Calculated properties

According to r2SCAN, an ordered alloy formed by replacing 1 out of every 16 Ru atoms with In in Ru in P6_3/mmc, hexagonal (charge-neutral Ru15In cell with P-6m2 symmetry, under [0001] uniaxial tensile stress, remaining stresses zero) (remark: run without spin, though a magnetic state lies lower at the highest stress) has a tensile stress (true) at 15% extension of 29.7 GPa and a tensile stress (true) at 17.5% extension of 28.5 GPa.